According to scalar-relativistic Hartree-Fock, an isolated pair of neutral Na and Xe atoms (lowest electronic state found, relative to the separate atoms) (remark: not checked against measurements) has an interatomic potential energy U(r) at r = 0.6 Å of 683.1 eV, an interatomic potential energy U(r) at r = 0.7 Å of 429.8 eV, an interatomic potential energy U(r) at r = 0.8 Å of 268.7 eV, an interatomic potential energy U(r) at r = 0.9 Å of 169.2 eV, an interatomic potential energy U(r) at r = 1 Å of 110.1 eV and an interatomic potential energy U(r) at r = 1.1 Å of 74.58 eV.
According to scalar-relativistic PBE0, a pair of neutral Na and I atoms in vacuum (lowest potential curve found, separated-atom asymptote set to zero) (remark: not checked against measurements) has an interatomic potential energy U(r) at r = 0.5 Å of 1122.1 eV, an interatomic potential energy U(r) at r = 0.6 Å of 655.7 eV, an interatomic potential energy U(r) at r = 0.7 Å of 409.0 eV, an interatomic potential energy U(r) at r = 0.8 Å of 255.1 eV, an interatomic potential energy U(r) at r = 0.9 Å of 158.4 eV and an interatomic potential energy U(r) at r = 1 Å of 100.2 eV.
According to scalar-relativistic ωB97M-V, a pair of neutral Ag and Te atoms in vacuum (lowest potential curve found, separated-atom asymptote set to zero) (remark: not checked against measurements) has an interatomic potential energy U(r) at r = 2.4 Å of -1.942 eV.
At the scalar-relativistic r²SCAN level, a pair of neutral Cu and Sr atoms in vacuum (lowest potential curve found, separated-atom asymptote set to zero) (remark: not checked against measurements) shows an interatomic potential energy U(r) at r = 0.6 Å of 994.0 eV, an interatomic potential energy U(r) at r = 0.7 Å of 550.8 eV, an interatomic potential energy U(r) at r = 0.8 Å of 310.9 eV, an interatomic potential energy U(r) at r = 0.9 Å of 184.2 eV, an interatomic potential energy U(r) at r = 1 Å of 113.5 eV and an interatomic potential energy U(r) at r = 1.1 Å of 71.60 eV.
According to scalar-relativistic MP2, a pair of neutral Ca and Kr atoms in vacuum (lowest potential curve found, separated-atom asymptote set to zero) (remark: not checked against measurements) has an interatomic potential energy U(r) at r = 0.9 Å of 207.5 eV, an interatomic potential energy U(r) at r = 1 Å of 140.1 eV, an interatomic potential energy U(r) at r = 1.2 Å of 69.46 eV, an interatomic potential energy U(r) at r = 1.3 Å of 49.29 eV, an interatomic potential energy U(r) at r = 1.4 Å of 35.27 eV and an interatomic potential energy U(r) at r = 1.5 Å of 25.39 eV.
According to scalar-relativistic CCSD(T), a pair of neutral H and Cd atoms in vacuum (lowest potential curve found, separated-atom asymptote set to zero) (remark: not checked against measurements) has an interatomic potential energy U(r) at r = 0.05 Å of 9011.6 eV, an interatomic potential energy U(r) at r = 0.07 Å of 5628.7 eV, an interatomic potential energy U(r) at r = 0.1 Å of 3274.4 eV, an interatomic potential energy U(r) at r = 0.125 Å of 2262.1 eV, an interatomic potential energy U(r) at r = 0.15 Å of 1643.6 eV and an interatomic potential energy U(r) at r = 0.2 Å of 971.8 eV.
According to scalar-relativistic ωB97M-V, a pair of neutral Ne and V atoms in vacuum (lowest potential curve found, separated-atom asymptote set to zero) (remark: not checked against measurements) has an interatomic potential energy U(r) at r = 0.4 Å of 1002.3 eV, an interatomic potential energy U(r) at r = 0.45 Å of 713.7 eV, an interatomic potential energy U(r) at r = 0.5 Å of 512.2 eV, an interatomic potential energy U(r) at r = 0.6 Å of 278.7 eV, an interatomic potential energy U(r) at r = 0.7 Å of 164.5 eV and an interatomic potential energy U(r) at r = 0.8 Å of 104.3 eV.
According to scalar-relativistic PBE0, a pair of neutral V and As atoms in vacuum (lowest potential curve found, separated-atom asymptote set to zero) (remark: not checked against measurements) has an interatomic potential energy U(r) at r = 0.25 Å of 8142.4 eV, an interatomic potential energy U(r) at r = 0.3 Å of 5294.3 eV, an interatomic potential energy U(r) at r = 0.35 Å of 3647.0 eV, an interatomic potential energy U(r) at r = 0.4 Å of 2559.3 eV, an interatomic potential energy U(r) at r = 0.45 Å of 1775.6 eV and an interatomic potential energy U(r) at r = 0.5 Å of 1264.2 eV.
At the scalar-relativistic LDA level, a pair of neutral Y and Xe atoms in vacuum (lowest potential curve found, separated-atom asymptote set to zero) (remark: not checked against measurements) shows an interatomic potential energy U(r) at r = 0.35 Å of 8217.8 eV, an interatomic potential energy U(r) at r = 0.4 Å of 5631.0 eV, an interatomic potential energy U(r) at r = 0.45 Å of 4028.5 eV, an interatomic potential energy U(r) at r = 0.5 Å of 2994.2 eV, an interatomic potential energy U(r) at r = 0.6 Å of 1738.1 eV and an interatomic potential energy U(r) at r = 0.7 Å of 1024.9 eV.
According to scalar-relativistic CCSD(T), an isolated pair of neutral Mn and Ir atoms (lowest electronic state found, relative to the separate atoms) (remark: not checked against measurements; lacks spin-orbit coupling, which matters here; less sure, as one determinant describes the pair poorly) has an interatomic potential energy U(r) at r = 1.8 Å of 0.670 eV.
According to scalar-relativistic CCSD(T), a pair of neutral Mg and Nb atoms in vacuum (lowest potential curve found, separated-atom asymptote set to zero) (remark: not checked against measurements) has an interatomic potential energy U(r) at r = 2.6 Å of -0.390 eV.
According to scalar-relativistic MP2, a pair of neutral H and Kr atoms in vacuum (lowest potential curve found, separated-atom asymptote set to zero) (remark: not checked against measurements) has an interatomic potential energy U(r) at r = 1.2 Å of 5.002 eV, an interatomic potential energy U(r) at r = 1.3 Å of 3.739 eV, an interatomic potential energy U(r) at r = 1.4 Å of 2.825 eV, an interatomic potential energy U(r) at r = 1.5 Å of 2.147 eV, an interatomic potential energy U(r) at r = 1.6 Å of 1.637 eV and an interatomic potential energy U(r) at r = 1.8 Å of 0.956 eV.
According to scalar-relativistic MP2, a pair of neutral Fe and Se atoms in vacuum (lowest potential curve found, separated-atom asymptote set to zero) (remark: not checked against measurements) has an interatomic potential energy U(r) at r = 2 Å of -2.108 eV.
According to scalar-relativistic MP2, a pair of neutral Mg and Ar atoms in vacuum (lowest potential curve found, separated-atom asymptote set to zero) (remark: not checked against measurements) has an interatomic potential energy U(r) at r = 2.6 Å of 0.520 eV, an interatomic potential energy U(r) at r = 2.8 Å of 0.328 eV, an interatomic potential energy U(r) at r = 3 Å of 0.199 eV, an interatomic potential energy U(r) at r = 3.25 Å of 0.099 eV, an interatomic potential energy U(r) at r = 3.5 Å of 0.042 eV and an interatomic potential energy U(r) at r = 3.75 Å of 0.012 eV.
At the scalar-relativistic r²SCAN level, a pair of neutral Si and Xe atoms in vacuum (lowest potential curve found, separated-atom asymptote set to zero) (remark: not checked against measurements) shows an interatomic potential energy U(r) at r = 0.25 Å of 7985.6 eV, an interatomic potential energy U(r) at r = 0.3 Å of 5330.5 eV, an interatomic potential energy U(r) at r = 0.35 Å of 3668.2 eV, an interatomic potential energy U(r) at r = 0.4 Å of 2581.4 eV, an interatomic potential energy U(r) at r = 0.45 Å of 1873.1 eV and an interatomic potential energy U(r) at r = 0.5 Å of 1400.6 eV.
According to scalar-relativistic PBE0, a pair of neutral Al and Cd atoms in vacuum (lowest potential curve found, separated-atom asymptote set to zero) (remark: not checked against measurements) has an interatomic potential energy U(r) at r = 0.5 Å of 1179.7 eV, an interatomic potential energy U(r) at r = 0.6 Å of 676.8 eV, an interatomic potential energy U(r) at r = 0.7 Å of 416.4 eV, an interatomic potential energy U(r) at r = 0.8 Å of 267.5 eV, an interatomic potential energy U(r) at r = 0.9 Å of 168.2 eV and an interatomic potential energy U(r) at r = 1 Å of 105.2 eV.